First-principles data

OH-terminated α-cristobalite SiO₂(101) with 4.9 single Si-OH groups per nm², band of the rock of CH3 bonded to Si (mixed with the antisymmetric Si-C stretch of CH3 bonded to Si; the 2nd highest in wavenumber of 3 such; 2 modes per cell) at the reacting site after the step O-H* + SiMe3(NMe2) → O-SiMe3* + HNMe2, 1.6 nm² cell by r²SCAN+rVV10 (remark: such values missed their lab check in r2SCAN+rVV10; the product may have lower forms) → ω_harm (intensity-weighted mean) 768 cm^-1, harmonic frequency with H replaced by D 629 cm^-1
aminated monoclinic HfO₂(001) with 3.8 bridging NH₂ and 3.8 bridging OH per square nanometre, band of the antisymmetric N-H stretch of NH2 bonded to two Hf (2 modes per cell) at the reacting site before the step N-H* + MoO2Cl2 → N-MoO2Cl* + HCl, 1.1 nm² cell by PBEsol (remark: such values missed their lab check in r2SCAN+rVV10) → ω_harm (intensity-weighted mean) 3483 cm^-1